| compound | case | theory | remark | result |
|---|---|---|---|---|
| amorphous multicomponent oxide with In, Ga and Zn cations in a mole ratio of 1:2:1 | O atom (bonded to 2 In and 2 Ga; 3.10 Å from the defect) at interstitial H (charge +1; as a hydroxyl; nearest metals Ga at 2.3 Å, In at 2.6 Å, Ga at 2.8 Å, Ga at 2.8 Å and Ga at 2.9 Å) | HSE06 on r2SCAN geometries | such values missed their lab check; a learned potential made the glass; the sign means little, as η is near 1 | ¹⁷O quadrupole coupling C_Q (eQV_zz/h) -3.57 MHz |
| amorphous indium-zinc oxide (1:1 In:Zn) | O atom (bonded to 1 In and 2 Zn; 3.27 Å from the defect) at an O vacancy holding one H (charge +1; as H on metal; the missing O was bonded to 1 In and 2 Zn; nearest metals Zn at 1.8 Å, Zn at 1.9 Å, In at 2.4 Å, In at 3.4 Å and Zn at 3.5 Å) | r2SCAN | such values missed their lab check; a learned potential made the glass | ¹⁷O quadrupole coupling C_Q (eQV_zz/h) 4.35 MHz; electric field gradient asymmetry parameter 0.45 |
| amorphous In-Ga oxide (In:Ga = 1:2) | O atom (bonded to 1 In and 2 Ga at 1.83 to 2.20 Å), defect-free, quenched sample 5 | r2SCAN | such values missed their lab check; a learned potential made the glass | ¹⁷O quadrupole coupling C_Q (eQV_zz/h) 3.55 MHz; electric field gradient asymmetry parameter 0.32 |
| amorphous Ga-Zn oxide (Ga:Zn = 1:2) | O atom (bonded to 1 Ga and 2 Zn; 3.08 Å from the defect) at interstitial H (charge -1; as a hydroxyl; nearest metals Ga at 2.5 Å, Zn at 2.6 Å, Ga at 2.7 Å, Zn at 2.7 Å and Zn at 2.7 Å) | HSE06 on r2SCAN geometries | such values missed their lab check; a learned potential made the glass; metals trap two of the electrons, and in HSE06 such forms are almost never as stable as charge +1 | ¹⁷O quadrupole coupling C_Q (eQV_zz/h) 2.74 MHz |
| amorphous indium-gallium oxide (3:1 In:Ga) | O atom (bonded to 3 In and 1 Ga at 1.94 to 2.26 Å), defect-free, melt-quenched sample 8 | r2SCAN | such values missed their lab check; a learned potential made the glass | ¹⁷O quadrupole coupling C_Q (eQV_zz/h) 1.90 MHz; electric field gradient asymmetry parameter 0.88 |
| amorphous indium-zinc oxide (1:5 In:Zn) | O atom (bonded to 4 Zn at 1.97 to 2.03 Å), defect-free, melt-quenched sample 3 | r2SCAN | such values missed their lab check; a learned potential made the glass | ¹⁷O quadrupole coupling C_Q (eQV_zz/h) -2.26 MHz; electric field gradient asymmetry parameter 0.56 |
| amorphous indium-gallium oxide (1:1 In:Ga) | O atom (bonded to 3 Ga; 3.27 Å from the defect) at interstitial H (charge +1; as a hydroxyl; nearest metals Ga at 2.4 Å, Ga at 2.4 Å, In at 2.8 Å, In at 2.9 Å and Ga at 3.0 Å) | r2SCAN | such values missed their lab check; a learned potential made the glass; includes a lasting rearrangement of the glass | ¹⁷O quadrupole coupling C_Q (eQV_zz/h) 3.93 MHz; electric field gradient asymmetry parameter 0.72 |
| amorphous multicomponent oxide with In, Ga and Zn cations in a mole ratio of 1:3:6 | O atom (bonded to 1 In and 3 Zn; 3.47 Å from the defect) at an O vacancy (charge +2; the missing O was bonded to 1 Ga and 3 Zn; nearest metals Zn at 2.3 Å, Zn at 2.5 Å, Zn at 2.6 Å, Ga at 2.8 Å and Zn at 3.2 Å) | r2SCAN | such values missed their lab check; a learned potential made the glass; includes a lasting rearrangement of the glass | ¹⁷O quadrupole coupling C_Q (eQV_zz/h) 2.44 MHz; electric field gradient asymmetry parameter 0.35 |
| amorphous multicomponent oxide with In, Ga and Zn cations in a mole ratio of 4:1:1 | O atom (bonded to 3 In and 1 Zn; 3.93 Å from the defect) at interstitial H (charge -1; as a hydroxyl; nearest metals Zn at 2.4 Å, In at 2.6 Å, In at 2.7 Å, In at 3.0 Å and In at 3.3 Å) | r2SCAN | such values missed their lab check; a learned potential made the glass; metals trap two of the electrons, and in HSE06 such forms are almost never as stable as charge +1; includes a lasting rearrangement of the glass | ¹⁷O quadrupole coupling C_Q (eQV_zz/h) 3.40 MHz; electric field gradient asymmetry parameter 0.50 |
| amorphous gallium-zinc oxide (5:1 Ga:Zn) | O atom (bonded to 3 Ga; 2.83 Å from the defect) at an O vacancy holding one H (charge -1; as H on metal; the missing O was bonded to 3 Ga; nearest metals Ga at 1.6 Å, Ga at 1.7 Å, Ga at 2.2 Å, Ga at 3.2 Å and Ga at 3.3 Å) | LAK on r2SCAN geometries | such values missed their lab check; a learned potential made the glass; metals trap two of the electrons | ¹⁷O quadrupole coupling C_Q (eQV_zz/h) 5.73 MHz |
| amorphous multicomponent oxide with In, Ga and Zn cations in a mole ratio of 3:2:1 | O atom (bonded to 2 Ga and 1 Zn at 1.81 to 1.96 Å), defect-free, melt-quenched sample 7 | r2SCAN | such values missed their lab check; a learned potential made the glass | ¹⁷O quadrupole coupling C_Q (eQV_zz/h) 5.55 MHz; electric field gradient asymmetry parameter 0.42 |
| amorphous gallium-zinc oxide (1:5 Ga:Zn) | O atom (bonded to 4 Zn; 2.99 Å from the defect) at interstitial H (charge -1; as H on metal; nearest metals Zn at 1.7 Å, Zn at 2.0 Å, Zn at 2.4 Å, Zn at 2.5 Å and Zn at 2.9 Å) | HSE06 on r2SCAN geometries | such values missed their lab check; a learned potential made the glass; usually not the lowest form at this charge | ¹⁷O quadrupole coupling C_Q (eQV_zz/h) -1.24 MHz |